Simulation summary

[HSE06 hybrid DFT] orthorhombic BeSe2Zn in Pna21, no. 33, (110) surface plane, top layer ZnSe, then ZnSe, from the bulk band edges: ionisation energy = 6.2 eV
[r2SCAN with HSE06 band edges] double perovskite CaO6Sr2W in P21/c, no. 14, N atom occupying an O lattice site (N_{O}), 4e site, x = 0.27, y = 0.73, z = 0.45, in the growth limit that most favours the defect (remark: further charges may be stable): defect formation energy at mid-gap = 1.87 eV
[HSE06 hybrid DFT] orthorhombic potassium strontium hexanitrocuprate(II) in Fmmm, no. 69, (001) surface plane, top layer N, then 2 O, from the bulk band edges: ionisation energy = 6.5 eV
[r2SCAN meta-GGA] monoclinic Bi2O7Si2 in C2/m, no. 12, (010) surface plane, top layer Bi, then 2 O: isotropic part of the surface stress tensor (positive for tension) = 1.5 N/m
[r2SCAN+rVV10 with HSE06 band edges] In2Se3 in Cc, monoclinic, Sm-on-In substitution, site 4a at 0 0.08 0, in the growth that favours it most: ΔE_f(q = 0) with the Fermi energy at the VBM = 1.60 eV, ΔE_f(q = -1) with the Fermi energy at the VBM = 3.96 eV
[HSE06 hybrid DFT] hexagonal H3NO6Sr2 in P-62m, no. 189, O self-interstitial (O_{i}): (+/0) thermodynamic transition level above the valence band edge = 1.00 eV, (+/0) thermodynamic transition level below the conduction band edge = 3.75 eV, (0/2−) thermodynamic transition level above the valence band edge = 3.56 eV, (0/2−) thermodynamic transition level below the conduction band edge = 1.18 eV
[r2SCAN+U] V0.9Ti0.1O2 in Pnma, no. 62, random solid solution: volume = 11 Å³ per atom
[r2SCAN meta-GGA] BaV2O6 in C2/m, (010) surface, ending in BaV2O6 over BaV2O6: E_surf = 0.3 J m⁻²
[r2SCAN+rVV10] rhombohedral antimony triiodide in R-3, no. 148: electron affinity (EA) of a single layer = 3.86 eV, out-of-plane distance between a layer's outermost nuclei = 3.55 angstrom, relaxation strain of the exfoliated layer = 0.3 %, basal spacing of the crystal = 6.90 angstrom, closest interlayer contact distance = 4.16 angstrom
[r2SCAN meta-GGA] Fe0.75Zr0.25Pt3 in Pm-3m, no. 221, random solid solution: ΔE_mix = 5.9 meV/atom, ΔH_mix/[x(1 − x)] = 0.126 eV per shared site, calculated density = 17.89 g/cm^3, V/V_Vegard − 1 = 0.3 %
[r2SCAN meta-GGA] MgGaN in P4/nmm, (001) surface, ending in Mg over N: vertical relaxation of surface magnesium (negative towards the centre of the slab) = -0.06 angstrom
[r2SCAN with HSE06 band edges] cubic Al8As7Sb in F-43m, no. 216, As on the Al site (As_{Al}), Wyck. 16e, frac. coords [0.13, 0.13, 0.13]: unpaired electron count at charge +2 = 0.00, unpaired electron count at charge +1 = 1, unpaired electron count at charge 0 = 0.00
[r2SCAN+rVV10] rhombohedral Mg2P2Se6 in R-3, no. 148, neutral Mg vacancy (V_{Mg}), Mg-rich regime: unrelaxed defect formation energy = 5.14 eV, change in net magnetisation = 2 Bohr magnetons
[HSE06 hybrid DFT] ZnSiAsP in I-42d, no. 122, random solid solution: theoretical band gap = 1.8 eV
[r2SCAN+rVV10] monoclinic CdMg2Se3 in Cc, no. 9, neutral Mg vacancy (V_{Mg}), Wyckoff position 4a at (0, 0.08, 0), Mg-rich limit: change in net magnetisation = 0.0 Bohr magnetons
[HSE06 hybrid DFT] zinc-blende gallium(III) arsenide, Mg atom occupying a Ga lattice site adjacent to a Ga vacancy (Mg_{Ga}–V_{Ga}) (remark: Mg_Ga–v_Ga can rearrange into a lower defect): total spin moment for q = -2 = 0 Bohr magnetons, total spin moment for q = -3 = 1 Bohr magnetons, total spin moment for q = -4 = 0 Bohr magnetons